Calculated properties

crystal & functional & remark & segregation energy from the energetically most favorable site in bulk copper (negative if exothermic) [eV] \\
\hline
Al diffusion along the Σ13 (320)[001] symmetric tilt grain boundary in fcc Cu & PBEsol & the same calculation in r2SCAN missed its lab check & -0.24 \\